Crystal  Case  Functional  Remark  Result
α-cristobalite SiO2(101) surface with 4.9 single silanol groups/nm²  reaction Sn-O-H* + Sn(NMe2)4 → Sn-O-Sn(NMe2)3* + HNMe2 (next cycle's ligand exchange; following O-H* + SnCl4 → O-SnCl3* + HCl and then O-SnCl3* + H2O → O-SnCl2(OH)* + HCl and then O-SnCl2(OH)* + H2O → O-SnCl(OH)2* + HCl and then O-SnCl(OH)2* + H2O → O-Sn(OH)3* + HCl; the grafted Sn is bonded to one O and one OH of the surface), A_cell = 1.63 nm²  rev-vdW-DF2//r²SCAN+rVV10  r2SCAN+rVV10 missed its lab check on barriers; a barrierless path may exist; the starting surface has a lower form  activation barrier (from the adsorbed state) 0.19 eV; transition-state energy (relative to the separated reactants) -1.68 eV; reverse barrier (from the adsorbed products) 0.82 eV; overall barrier (largest rise from any state to a later one, desorption included) 1.30 eV
2×1-reconstructed Ge(001), otherwise Cl-terminated  reaction Si3H8(g) → Si2H5* + SiH3* (dissociative adsorption) at the two atoms of one dimer (bare Ge and bare Ge), in-plane supercell area 2.56 nm²  rev-vdW-DF2//r²SCAN+rVV10  r2SCAN+rVV10 missed its lab check on barriers; one fragment hasn't reached its own site  activation barrier (from the adsorbed state) 0.50 eV; overall barrier (largest rise from any state to a later one) 0.50 eV
amorphous Si3N4 slab bearing 4.3 NH2 and 4.3 NH per square nanometer of surface  etch step (*N)3Si(NH2) + HF(g) + NH3(g) → (*N)2SiF(NH2) + *NH + NH3(g) (HF breaking the Si-N back bond, with NH3 as the proton's relay), Si site, reactant r(Si-N) = 1.73, 1.73, 1.79, 1.79 Å, rupture of the 1.79 Å bond, A_cell = 1.16 nm²  RPBE//r²SCAN+rVV10  r2SCAN+rVV10 missed its lab check on barriers; a higher saddle may lie on the way; a lower path may exist; its edge-sharing tetrahedra may be unusually reactive; one patch of a glass that a learned potential made; one site of one small amorphous model; other bonds change too; the saddle covers only a later part of the step; the surface is metastable, as it has a lower form  activation barrier (from the adsorbed state) 1.06 eV; transition-state energy (relative to the separated reactants) 0.38 eV; overall barrier (largest rise from any state to a later one, desorption included) 1.06 eV